Crystal, Symmetry, System, Functional, Result
CsLiGa2S2Cl4, C2/c, -, HSE06, net magnetic moment μ 0.00 μB per atom
GaAl4, R-3m, (10-17) facet, r2SCAN, workfunction 4.19 eV